Pb2RbBr5 (space group I4/mcm, No. 140)
functional: r2SCAN+rVV10
enthalpy of formation: -1.32 eV/atom

ZrTaRu2 (space group P4/mmm), (311) surface
functional: DFT (r2SCAN)
E_vac − E_F: 3.79 eV

SnClF3 (space group I4_1/a, No. 88)
functional: DFT (r2SCAN)
enthalpy of formation: -2.23 eV/atom

CdPd5 (space group C2/m, No. 12)
functional: DFT (r2SCAN)
crystallographic density D_x: 11.48 g cm⁻³
energy above the convex hull of competing phases: 1 meV/atom
atomization energy per atom: 3.80 eV/atom
total density of states (TDOS) at E_F: 1.23 per eV per atom

Al17Ir6Sc4 (space group P1, No. 1), no spin
functional: DFT (r2SCAN)
crystallographic density D_x: 6.76 g cm⁻³
atomization energy per atom: 5.26 eV/atom
total density of states (TDOS) at E_F: 0.348 per eV per atom

Cu4Li2Rb6Te3S3 (space group Amm2, No. 38), (001)-oriented surface
functional: DFT (r2SCAN)
surface formation energy: 0.13 J/m^2

InCaN (space group P4/nmm, No. 129)
functional: DFT (r2SCAN)
shear modulus: 50 GPa
Young modulus: 123 GPa

AlZnIr2 (space group Fm-3m, No. 225), H(i)
functional: DFT (r2SCAN)
E_b of one added H atom: -0.67 eV
relaxation volume of one H interstitial: 3.8 Å³
Δμ_tot of the cell upon incorporation of a single H atom: 0.00 μ_B

V4Mn3Ni3O16 (space group C222_1, No. 20)
functional: r2SCAN+U
theoretical band gap: 1.97 eV

VSi2O6 (space group P-1, No. 2), (001)-oriented surface, on: anion
functional: r2SCAN+U
adsorption energy of atomic hydrogen on a surface anion: -0.34 eV

Zr36O37 (space group Amm2), (001) surface
functional: DFT (r2SCAN)
surface formation energy: 1.78 J/m^2

UInCuS3 (space group Cmcm, No. 63)
functional: r2SCAN+rVV10
cell volume per atom: 23.1 Å3/atom

Re2Zn5N8 (space group I-4m2, No. 119)
functional: DFT (r2SCAN)
incompressibility: 131 GPa

LiMg2InTe4 (space group I-42m)
functional: hybrid DFT (HSE06)
theoretical direct band gap: 2.67 eV
theoretical SOC-corrected band gap: 2.39 eV

In2NaKF6 (space group Pc, No. 7)
functional: r2SCAN+rVV10
cell volume per atom: 15.5 Å3/atom

Ti2O (dititanium monoxide) (space group Pnnm, No. 58), (111)-oriented surface
functional: DFT (r2SCAN)
surface formation energy: 1.96 J/m^2

Ca2TeSe (space group Pmmn, No. 59), (010)-oriented surface
functional: r2SCAN+rVV10
ionization energy: 4.69 eV

Lu15TaW7TcO48 (space group P1)
functional: DFT (r2SCAN)
enthalpy of formation: -3.22 eV/atom

KGdC2O6 (space group R-3, No. 148)
functional: PBEsol, at the ground state's structure
estimated energy of the trivalent cerium 5d state below the bottom of the conduction band: 0.68 eV

ReSc2Si2 (space group P4/mbm, No. 127)
functional: DFT (r2SCAN)
cell volume per atom: 16.5 Å3/atom

NbSn2LuO6 (space group R3, No. 146), neutral V(Nb), Nb-rich
functional: DFT (r2SCAN)
ΔE_f: 9.95 eV

Mg5SeS4 (space group R-3m, No. 166)
functional: r2SCAN+rVV10
cell volume per atom: 18.1 Å3/atom

Sn4Ni5Zr4 (space group P-43m, No. 215)
functional: DFT (r2SCAN)
shear modulus: 71 GPa
Young modulus: 182 GPa

Ni4MnRe2As4TeO26 (space group P3)
functional: r2SCAN+U+rVV10
remark: the magnetic order is undecided
largest atomic magnetic moment: 2.50 μ_B
μ_0M: 0.08 T
lowest energy among non-FM spin configurations, referenced to FM: -4.8 meV per magnetic atom

Hf3TaWSi3N (space group P-31m)
functional: DFT (r2SCAN)
enthalpy of formation: -1.01 eV/atom

SrAl3Ge (space group P4/mmm), (001) surface
functional: DFT (r2SCAN)
surface formation energy: 0.44 J/m^2

TaTi2N3 (space group Immm, No. 71), (130)-oriented surface
functional: DFT (r2SCAN)
surface formation energy: 1.40 J/m^2

V8Al6BiLiO32 (space group R3, No. 146)
functional: r2SCAN+rVV10
enthalpy of formation: -2.54 eV/atom

AlMgBaLiGeN4 (space group I-4, No. 82)
functional: DFT (r2SCAN)
magnetic moment per atom: 0.00 μ_B/atom

Zn2Li3SbO6 (space group C2/m, No. 12)
functional: DFT (r2SCAN)
incompressibility: 115 GPa

TlAsO4 (thallic arsenate) (space group Cmcm, No. 63), (111)-oriented surface
functional: r2SCAN+rVV10
remark: perhaps lowered by a distortion
surface formation energy: 0.81 J/m^2

SnO5S (space group C2/c, No. 15)
functional: hybrid DFT (HSE06)
theoretical direct band gap: 4.97 eV